Calculated properties

GeSb₄Se₇ [C2/m] by vdW-DF-cx → ΔE_f -0.2 eV per atom